compound  space group  case  method  remark  migration barrier for diffusion along [001] (without zero-point energy) [eV]  migration barrier for diffusion along [001] (with zero-point energy from r2SCAN) [eV]
Ti$_5$Si$_3$ (pentatitanium trisilicide)  P6$_3$/mcm  H diffusing interstitially  RPBE on rescaled r²SCAN geometries  not checked against measurements  0.30  0.35
RuO$_2$ (ruthenium dioxide)  P4$_2$/mnm  Cl diffusing interstitially, resting state: Cl_O + kicked-out O  r²SCAN+rVV10 on rescaled r²SCAN geometries  not checked against measurements; run without spin, though r2SCAN would give the crystal moments; an unconverged hop may be higher; reaching this path from the most stable site may cost more  0.87  0.84